Computed values

CoGeLaSi2 (I4mm, tetragonal) / r2SCAN meta-GGA / n(Ge 4s) per atom summed over filled states: 1.3 / centre of gravity of the occupied Ge 4s states with respect to the Fermi energy: -8.68 eV / n(Ge 4p) per atom summed over filled states: 2.7 / centre of gravity of the occupied Ge 4p states with respect to the Fermi energy: -3.46 eV / n(Si 3p) per atom summed over filled states: 2.6 / centre of gravity of the occupied Si 3p states with respect to the Fermi energy: -3.78 eV
B2Cs2O7Sb2 (P-3m1, trigonal) / r2SCAN meta-GGA / n(Cs 5p) per atom summed over filled states: 5.9 / normalized first moment of the occupied Cs 5p projected density of states about the VBM: -6.90 eV / n(Sb 5s) per atom summed over filled states: 1.4 / normalized first moment of the occupied Sb 5s projected density of states about the VBM: -5.98 eV / n(Sb 5p) per atom summed over filled states: 1.7 / normalized first moment of the occupied Sb 5p projected density of states about the VBM: -3.12 eV
AgLa4Mg (P4/mmm, tetragonal) / r2SCAN meta-GGA / n(La 5d) per atom summed over filled states: 2.4 / centre of gravity of the occupied La 5d states with respect to the Fermi energy: -1.07 eV / n(La 4f) per atom summed over filled states: 0.1 / centre of gravity of the occupied La 4f states with respect to the Fermi energy: -0.74 eV / n(Ag 4d) per atom summed over filled states: 9.7 / centre of gravity of the occupied Ag 4d states with respect to the Fermi energy: -4.96 eV
EuO12P4Rb (P21/c, monoclinic) / r2SCAN meta-GGA / n(P 3p) per atom summed over filled states: 1.1 / normalized first moment of the occupied P 3p projected density of states about the VBM: -5.55 eV / n(O 2p) per atom summed over filled states: 5.0 / normalized first moment of the occupied O 2p projected density of states about the VBM: -2.78 eV
Ga2La3Pt4 (C2/m, monoclinic) / r2SCAN meta-GGA / n(Ga 4s) per atom summed over filled states: 1.2 / centre of gravity of the occupied Ga 4s states with respect to the Fermi energy: -6.64 eV / n(Ga 4p) per atom summed over filled states: 2.0 / centre of gravity of the occupied Ga 4p states with respect to the Fermi energy: -3.05 eV
Na2LiFeN2 (Ibam) / r²SCAN+rVV10 / n(Fe 3d) per atom summed over filled states: 6.2 / centre of gravity of the occupied Fe 3d states with respect to the Fermi energy: -3.78 eV / n(N 2p) per atom summed over filled states: 4.4 / centre of gravity of the occupied N 2p states with respect to the Fermi energy: -3.65 eV
Pd2TiZn (Pmmn, orthorhombic) / r2SCAN meta-GGA / n(Ti 3d) per atom summed over filled states: 2.9 / centre of gravity of the occupied Ti 3d states with respect to the Fermi energy: -2.22 eV / n(Pd 4d) per atom summed over filled states: 9.3 / centre of gravity of the occupied Pd 4d states with respect to the Fermi energy: -3.74 eV / n(Zn 3d) per atom summed over filled states: 10 / centre of gravity of the occupied Zn 3d states with respect to the Fermi energy: -7.51 eV
Y2ZnMnO6 (P21/c) / r²SCAN+U / n(O 2p) per atom summed over filled states: 5.0 / normalized first moment of the occupied O 2p projected density of states about the VBM: -2.23 eV